With r2SCAN meta-GGA, we obtain for tetragonal NbHfSi in I4/mmm a mass density of 9.36 g/cc, a cohesive energy of 6.56 eV per atom and a total DOS at the Fermi energy of 0.454 per eV per atom.
With r2SCAN meta-GGA, we obtain for cubic Hf$_4$BC$_3$ in Pm$\bar{3}$m (spin-unpolarized) a mass density of 12.32 g/cc, a cohesive energy of 7.73 eV per atom and a total DOS at the Fermi energy of 0.236 per eV per atom.
Calculations on orthorhombic NiScSi in Pnma with r2SCAN meta-GGA yield a mass density of 4.95 g/cc, a formation energy with respect to competing phases of -46 meV atom⁻¹, a cohesive energy of 5.35 eV per atom and a total DOS at the Fermi energy of 0.43 per eV per atom.
With r2SCAN+rVV10, we obtain for orthorhombic TaK$_3$Te$_4$ in Pnma a mass density of 4.35 g/cc, a formation energy with respect to competing phases of -64 meV atom⁻¹ and a cohesive energy of 3.58 eV per atom.